Calculated properties

* N vacancy with added H near the interface of SiO2 on the polar faces of GaN, 1.3 Å deep in GaN, interface 1, Ga-face (0001) GaN/SiO2: HISS (remark: one site in one model; the defect moves or rebonds away from this site; includes a wider rearrangement of the stack; an unsure charge correction; its depth differs with its charge; not checked against measurements) binding energy of H relative to a free H atom (positive if bound), charge state +2 before and after binding 2.89 eV, binding energy with respect to free atomic hydrogen for a mid-gap Fermi level in GaN (positive means favourable) 2.20 eV
* Ga vacancy with added 2 H near the interface of Al2O3 on GaN(0001), 3.4 Å deep in GaN, interface 1, Ga-face (0001) GaN/Al2O3: TASK (remark: one site in one model; includes a wider rearrangement of the stack; an unsure charge correction; the same calculation in HSE06 missed its lab check) Et − Ev (+5/+3), GaN 0.02 eV
* the first transition state in the aqueous cleavage of the Si-O bond of Si(OSiH3)(OH)2-OH (a cluster model of SiO2) by OH⁻, 3 further explicit waters, etchant at 1 mol/L, associative path; at this point: Si-O forms: ωB97M-V/SMD//B3LYP-D4 bond order (Wiberg) of the Si–O linkage to the departing fragment 0.72, IAO charge on the central Si atom 1.89 e, IAO-derived partial atomic charge on the O being displaced -0.92 e, WBI(Si–O, forming) 0.21
* bare β-Si3N4(0001), N atom (bonded to C and W, and to Si of the surface) of intact adsorbed W(NtBu)2(NMe2)2, coverage 0.67 per nm²: HSE06 ΔSCF on r2SCAN+rVV10 geometries (remark: its lab check passed, but had no case like this; the surface is metastable, as it has a lower form; partly dissociated, with a bond stretched by over 18%; less sure, as electrons probably drifted into a level that the hole pulls down) N 1s core ionization energy (relative to the vacuum level of the surface with no adsorbate, calibrated using one experimental peak) 402.85 eV, N 1s binding energy shift relative to the substrate peak 0.19 eV
* gaseous Cr(C6H6)(CO)2, name: (benzene)dicarbonylchromium: B2GP-PLYP-D3(BJ)//ωB97X-D3(BJ) (remark: not checked against measurements; spin-contaminated) anion vertical electron detachment energy (VEDE) 1.17 eV
* titanium disilicide (Fddd, #70), freestanding 3.09 nm thick membrane with (010) surface orientation, made, a < b < c setting, 45 atomic planes, Si-terminated top and bottom, as-cut spacing of 0.72 Å to the next Ti plane: RPBE on rescaled r2SCAN geometries (remark: this method missed its lab check on elements' work functions) electron work function 4.34 eV
* Ge(100)-(2×1), with one H on each dimer atom, surface Ge atom (bonded to H and 2 Ge, and to C of the adsorbate; 0.1 Å above the adsorbate-free surface's top heavy atom) beside reacted GaMe3 (split into C2H6Ga (on Ge) and CH3 (on Ge)), coverage 0.78 per nm²: r2SCAN ΔSCF on r2SCAN+rVV10 geometries (remark: its lab check passed, but had no case like this; a 3p hole stands in for the 3d one; other products may be lower) Ge 3d5/2 core ionization energy (relative to the vacuum level of the surface with no adsorbate, calibrated using one experimental peak) 34.08 eV, Ge 3d5/2 binding energy shift relative to the substrate peak 0.42 eV, Ge 3d5/2 BE shift from the substrate line (initial-state part only) 0.04 eV, Ge 3d5/2 final-state shift vs. the substrate line 0.38 eV
* MFM capacitor at 0 V (ferroelectric: Pca21 Hf0.5Zr0.5O2 (111), both electrodes: Rh (111)), 6 cation planes thick, ordered alloy, fcc Rh strained to fit the film, abrupt single-domain model, polarization counted from cubic fluorite, with 1/2 F added for each outermost cation at its top interface: TASK on r2SCAN+rVV10 geometries (remark: not checked against measurements; rough, as the potential in the film isn't linear; such voltages were far off in lab checks, mostly with the wrong sign) built-in potential at zero displacement field (top minus bottom electron barrier) 0.05 V
* gas-phase protonolysis of the Cp ligand of Ir(cod)Cp by HCOOH, forming Ir(HCOO)(cod) and CpH, cod: 1,5-cyclooctadiene: ωB97X-D3(BJ) S(products) − S(reactants) at 298 K and 1 bar 4.1 J/(mol K), zero-point energy difference (products minus reactants) -3.4 kJ/mol
* anatase (titania), Co-on-Ti substitution, charge 0, spin 1/2, about C2v symmetry, nucleus: Co with 6 O at 1.77 to 1.92 Å, part of the defect and with the most spin: PBEsol on HSE06 geometries (remark: transition-metal guests' couplings missed their lab check; a lower, rearranged state exists; the orbital term is left out, and may be large) ⁵⁹Co isotropic hyperfine parameter a -107 MHz, ⁵⁹Co dipolar hyperfine term A_dip (A∥ = A_iso + 2A_dip) -147 MHz
* amorphous InGaO_x (In/Ga = 3/1), In atom (bonded to 6 O; 3.40 Å from the defect) at interstitial H (charge +1; as a hydroxyl; nearest metals Ga at 2.4 Å, In at 2.6 Å, In at 2.7 Å, In at 3.4 Å and In at 3.6 Å): r2SCAN meta-GGA (remark: such values missed their lab check, which had only other elements; a learned potential made the glass) ¹¹⁵In nuclear quadrupole coupling constant (C_Q) -188 MHz, electric field gradient asymmetry parameter 0.30
* the gas-phase silylation Ti(CH3)Cl3 + Si2Cl6 → Ti(SiCl3)Cl3 + SiCl3CH3: PBE0-D3(BJ) on a saddle from the learned potential OrbMol-v2 (remark: not checked against measurements; DFT didn't confirm this saddle) electronic energy of the singlet transition state relative to the separated reactants 181.0 kJ/mol
* O(2×1)/Mo(110) with threefold-hollow adsorption at θ_O = 0.5, N atom (in C8H21N2Si; bonded to H, C and Si; donating an H bond to O) of reacted SiH2(NHtBu)2 (split into C8H21N2Si (on O) and H (on Mo)), coverage 0.55 × 10¹⁴ cm⁻²: PBEsol ΔSCF on r2SCAN+rVV10 geometries (remark: not checked against measurements; other products may be lower) core-level N 1s binding-energy shift (relative to N bonded to H, C and Si in gaseous SiH2(NHtBu)2, after adding the adsorbate-free surface's work function) 0.13 eV
* Si dangling bond (backed by two O and one Si) with P in place of the Si near the interface of SiO2 on Si(001) (model 2), at a depth of 0.9 Å in amorphous SiO2 from interface 1: r2SCAN meta-GGA (remark: one site in one model; the defect moves or rebonds away from this site; not checked against measurements) passivation reaction energy (negative if exothermic) exchanging atoms with black P and Si (Fermi level at mid-gap of Si) 2.00 eV
* initially bare GaN(10-10), after replacing 3.0 N per nm² by 3 Br each, 0.99 nm² cell: r2SCAN+rVV10 (remark: a rebuilt layer, which a real surface needn't reach) mean q_Bader(Ga) before modification, lifted surface Ga bonded to 3 added Br atoms 1.55 e, Bader charge after modification (mean), lifted surface Ga bonded to 3 added Br 1.48 e
* OsAl (Pm-3m, #221): PBEsol + non-self-consistent spin-orbit coupling on rescaled r2SCAN geometries (remark: not checked against measurements) bulk ballistic conductance per unit area along [1-21] at 300 K 1.25 ×10¹⁵ S/m²